Simulation summary

At the r2SCAN+rVV10 level, the reaction B-N + CH3OH → B-OCH3 + H-N of one molecule with one B-N bond in amorphous Si₂₈B₂₄N₅₄C₈H₁₀ cell representing SiBCN with 8 at.% H (one bond picked for low ETS, r = 1.46 Å, attacked B coordination: 2 N + 1 C, leaving N coordination: 1 B + 2 Si at 109°/114° to the bond) (remark: this method missed its lab check on reaction energies; the glass is a bond-switching model; this glass's gap and easiest reactions may be those of defects; the attacked bond doesn't fully break) shows a reaction free energy (25 °C, 1 bar of each gas) of -0.29 eV, a reaction free energy (400 °C, 1 bar of each gas) of 0.39 eV and a reaction free energy (900 °C, 1 bar of each gas) of 1.23 eV.
According to HSE06 ΔSCF on r2SCAN+rVV10 geometries, a Cl atom (bonded to Si; Cl-Si 2.20 Å) of intact adsorbed Si2Cl6 on Si₀.₅Ge₀.₅(100)-p(2×2) (clean, asymmetric-dimer model) (0.82 nm⁻² coverage) (remark: not checked against measurements; one random arrangement of the alloy; at best metastable, as a reacted form is lower) has a Cl 2p3/2 core-level shift (CLS) from the line of Cl bound to Si in gas-phase Si₂Cl₆ of -3.35 eV.